First-principles data

Formula & Symmetry & Case & experimental value & Functional & Result \\
\hline
Co3Au2HgSn2 & Fmmm & - & - & r²SCAN & cell volume per atom 17.8 Å3/atom \\
calcium bismuth oxide (Ca$_{4}$Bi$_{2}$O) & I-42d & - & - & r²SCAN & density 3.98 g/cm^3; E$_{compound}$ − E$_{competing}$ phases 205 meV per atom; E$_{coh}$ 3.78 eV per atom \\
rhombohedral Bi & R-3m & (01-15) face & Bi (R-3m): work function = 4.35 eV (polycrystal) & r2SCAN+rVV10 & WF 4.23 eV \\
hafnium tantalum aluminum carbide (Hf$_{2}$TaAlC$_{2}$) & P6$_{3}$/mmc & - & - & r²SCAN & E$_{form}$ -0.81 eV per atom \\
ScCo7Ga16 & P1 & - & - & r²SCAN & bulk modulus 102 GPa \\
TaW$_{4}$GeB$_{2}$ & I4/mcm & (102) face & - & r²SCAN & surface energy σ 2.80 J/m^2 \\
iridium platinum silicide (IrPt$_{3}$Si$_{2}$) & Pmmm & - & - & r²SCAN & E$_{form}$ -0.78 eV per atom \\
RbNaCa2I6 & C2/m & - & - & r2SCAN+rVV10 & cell volume per atom 43.0 Å3/atom \\
calcium palladium zinc phosphide (Ca$_{2}$Pd$_{7}$ZnP$_{3}$) & I-4m2 & - & - & r²SCAN & bulk modulus 129 GPa \\
magnesium niobium vanadium fluoride (Mg$_{13}$NbV$_{6}$F$_{40}$) & Pmmm & (110) face & - & r2SCAN+U & surface energy σ 0.87 J/m^2 \\
MgNiAl$_{6}$V$_{8}$O$_{32}$ & R3 & - & - & r2SCAN+rVV10 & bulk modulus 62 GPa \\
bismuth tantalum molybdenum oxide (BiTaMo$_{2}$O$_{11}$) & R3 & - & - & r2SCAN+rVV10 & cell volume per atom 15.3 Å3/atom \\
LiLaO(O$_{2}$) & P2$_{1}$/c & - & - & r²SCAN & self-trapping energy of the hole polaron 1.02 eV; hole polaron level depth (ε$_{pol}$ − E$_{VBM}$) 2.31 eV \\
NbMo$_{7}$Ge$_{4}$Si$_{12}$ & P4/mmm & - & - & r²SCAN & E$_{form}$ -0.38 eV per atom \\
BaSb$_{2}$As & C2 & - & - & HSE06 & theoretical bandgap 0.00 eV \\
Lu$_{2}$Co$_{2}$Ga intermetallic & Immm & (112) face, no spin & - & PBEsol & surface energy σ 1.55 J/m^2 \\
strontium niobium selenide (SrNb$_{2}$Se$_{4}$) & P2$_{1}$2$_{1}$2$_{1}$ & - & - & r²SCAN & E$_{form}$ -1.40 eV per atom \\
CsLuAu2Sb2 & P-3m1 & (0001) surface & - & r²SCAN & WF 0.86 eV \\
LaCd$_{11}$ intermetallic & I4$_{1}$/amd & - & - & r²SCAN & cell volume per atom 22.6 Å3/atom \\
manganese titanium oxide (MnTi$_{23}$O$_{48}$) & Cm & - & - & r2SCAN+U & bulk modulus 196 GPa \\
La$_{5}$Os$_{2}$Si$_{2}$Sb$_{2}$O$_{3}$Br & P4mm & - & - & r2SCAN+rVV10 & magnetization M 0.00 μB/atom \\
hafnium zirconium silicide (HfZr$_{2}$Si) & P4$_{2}$/n & face: (0 0 1), rich: Si & - & r²SCAN & surface energy of the most stable (001) termination in the Si-rich limit 1.93 J/m^2 \\
ScZrSi3Cl & Cmcm & (010) surface & - & r²SCAN & surface energy σ 0.07 J/m^2 \\
LiNiVO4 & P4122 & - & - & r2SCAN, with faces that a learned potential relaxed and DFT didn't & energy of formation of a 5 nm nanocrystal based on surface slabs optimised with an ML potential instead of DFT -2.110 eV per atom \\